Computed values

When Ti5Co6Ni (Immm) is calculated with r2SCAN+rVV10, the density of states within about 0.4 eV of the Fermi level is 0.730 states/eV per atom.

We ran r2SCAN+D3(BJ) on the point defect Sbᵢ[0] in InPd₇Sb₂As₂ (C2/m) (48 atoms per supercell, pure elements as reference) (remark: doubtful: it includes the strain energy of another functional's geometry) and found that its formation energy is 0.41 eV.

We ran sX-LDA on a sheet of CuAsO2 (P-1) (1 layer) and found that its ionization energy is 5.85 eV.

When AlZnAsS (R3m) is calculated with PET-OMAD-S+D3(BJ) (machine-learned potential), the bulk modulus is 75 GPa.

We ran HSE06 on Sc4AgCu2Ga (R-3m) and found that its density of states within about 0.2 eV of the Fermi level is 0.550 states/eV per atom.

We ran HSE06 on orthorhombic MnBiO₃(001) (slab thickness = 10.8 Å) (remark: doubtful: it includes the strain energy of another functional's geometry) and found that its surface energy is 0.29 J/m².

When SnPtMg₂(110) (P4/mmm) (slab thickness = 4.4 Å) is calculated with LDA, the work function is 3.74 eV.

We ran r2SCAN on Sn₄PtNiFe₂Nb₄ (I4̄) and found that its volume is 18.3 Å³ per atom.

When the point defect Mg_Zn in ZnN₆ (C2) (site fraction 1/6) is calculated with PBEsol, the substitution energy is -2.07 eV.

When the point defect Cd_Cu[0] in CdCuLaAs₂ (P3m1) (45 atoms per supercell, pure elements as reference) is calculated with PET-OMat-S+D3(BJ) (machine-learned potential), the formation energy is -0.19 eV.

We ran PET-OMat-S (machine-learned potential) on Al₆NbTi₅(001) (Immm) (slab thickness = 11.9 Å) and found that its surface energy is 1.57 J/m².

When a two-dimensional (2D) nanosheet of PH₄Br (P4/nmm) (2 monolayers) is calculated with r2SCAN+D3(BJ), the calculated smallest direct gap is 4.011 eV.